Within DFT-LDA, a (001) film of ZrTaSi (about 7 Å thick (on the ordered crystal's own axes), with Nb for the outermost Zr) is found to have a N(E) within ~0.2 eV of E_F of 0.576 states/eV per atom.
Within DFT (PBEsol), TiCoGa2(001) surface (Cmcm) (t_film = 12.3 Å) is found to have a N(E) within ~0.2 eV of E_F of 0.470 states/eV per atom.
Within DFT (PBEsol), LaCu2P2 (P4/nmm) is found to have a N(E) within ~0.2 eV of E_F of 0.203 states/eV per atom, a VRH shear modulus G of 53.03 GPa, a VRH Young's modulus of 138.5 GPa, an elastic stiffness constant C11 of 177.3 GPa, an elastic stiffness constant C12 of 80.57 GPa and an elastic stiffness constant C13 of 93.49 GPa.
Mg2Pd2In3 (C2/m) was studied in DFT (PBEsol), where its N(E) within ~0.2 eV of E_F equals 0.277 states/eV per atom, its VRH shear modulus G equals 31.23 GPa, its VRH Young's modulus equals 82.73 GPa, its Poisson's ratio (Voigt–Reuss–Hill average) equals 0.325, its polycrystalline longitudinal sound velocity equals 4.087 km s⁻¹ and its transverse acoustic velocity v_T in polycrystalline form equals 2.083 km s⁻¹.
CaLa2Zn(001) surface (Immm) (t_film = 18.4 Å) was studied in vdW-DF-cx, where its N(E) within ~0.2 eV of E_F equals 1.423 states/eV per atom.
Within DFT-LDA, Y2RhZn6 (P-3m1) is found to have a N(E) within ~0.2 eV of E_F of 0.611 states/eV per atom.
A thin (100)-oriented layer of LaAg4Al2 (roughly 10 angstroms thick, using the ordered phase's crystallographic axes) was studied in HSE06 hybrid DFT (remark: doubtful), where its N(E) within ~0.2 eV of E_F equals 0.410 states/eV per atom.
The (100) surface of UBC (Cmcm) (9.0 Å film) was studied in r2SCAN meta-GGA, where its N(E) within ~0.2 eV of E_F equals 1.086 states/eV per atom.
Within r2SCAN meta-GGA, Ti3W (Cmcm) is found to have a N(E) within ~0.2 eV of E_F of 1.417 states/eV per atom.
Within HSE06 hybrid DFT, a (110) film of Ta4Nb4Mo (about 14 Å thick (on the ordered crystal's own axes), with Ti for the outermost Nb) is found to have a N(E) within ~0.2 eV of E_F of 0.779 states/eV per atom, a degree of spin polarisation around E_F of 5.82 % and a largest atomic spin magnetic moment of 1.399 μB.
Within DFT (PBEsol), the (10-10) surface of MgAu2AgAl2 (P-3m1) (3.9 Å film) is found to have a N(E) within ~0.2 eV of E_F of 0.390 states/eV per atom.
Within r²SCAN-L, Ti3Ir2NiIn2Al(010) surface (Amm2) (t_film = 6.3 Å) is found to have a N(E) within ~0.2 eV of E_F of 1.075 states/eV per atom.
The (001) surface of Au6CuAl2 (Fmmm) (12.4 Å film) was studied in HSE06 hybrid DFT (remark: doubtful), where its N(E) within ~0.2 eV of E_F equals 0.278 states/eV per atom.
A thin (001)-oriented layer of Ra2AuO3 (~13 Å thick, indexed on the ordered crystal's axes, outermost Ra replaced by Ca) was studied in HSE06 hybrid DFT, where its N(E) within ~0.2 eV of E_F equals 0.059 states/eV per atom.
Within r2SCAN meta-GGA, NbMoCr2C2(110) surface (P4mm) (t_film = 4.3 Å) is found to have a N(E) within ~0.2 eV of E_F of 0.671 states/eV per atom.
The (10-10) surface of Sc6PdSi2 (P-62m) (12.6 Å film) was studied in r2SCAN meta-GGA, where its N(E) within ~0.2 eV of E_F equals 1.257 states/eV per atom.
Within r2SCAN meta-GGA, Ti5Ni7(10-10) surface (P-3m1) (t_film = 4.1 Å) is found to have a N(E) within ~0.2 eV of E_F of 1.218 states/eV per atom.
La5CS4(110) surface (I4/m) (t_film = 6.4 Å) was studied in r2SCAN meta-GGA, where its N(E) within ~0.2 eV of E_F equals 0.514 states/eV per atom.
VMoO5 (Cm) was studied in DFT (PBEsol), where its N(E) within ~0.2 eV of E_F equals 0.189 states/eV per atom, its VRH shear modulus G equals 56.66 GPa, its VRH Young's modulus equals 142.8 GPa, its Poisson's ratio (Voigt–Reuss–Hill average) equals 0.260, its polycrystalline longitudinal sound velocity equals 6.192 km s⁻¹ and its transverse acoustic velocity v_T in polycrystalline form equals 3.526 km s⁻¹.
Pt5Zn (P4/mmm) was studied in vdW-DF3-opt2, where its N(E) within ~0.2 eV of E_F equals 1.259 states/eV per atom.
Within HSE06 hybrid DFT, Sc4RhPd2Au(10-10) surface (R-3m) (t_film = 5.3 Å) is found to have a N(E) within ~0.2 eV of E_F of 0.542 states/eV per atom.
Within HISS, the (101) surface of MoSi2-type Au2Al (I4/mmm) (6.2 Å film) is found to have a N(E) within ~0.2 eV of E_F of 0.276 states/eV per atom.
The (010) surface of CuP4 (P21/c) (4.8 Å film) was studied in HSE06 hybrid DFT, where its N(E) within ~0.2 eV of E_F equals 0.293 states/eV per atom.
Within HSE06 hybrid DFT, Ti2TaIr (P4/mmm) is found to have a N(E) within ~0.2 eV of E_F of 0.514 states/eV per atom and a mean Fermi speed of 5.568 10⁵ m/s.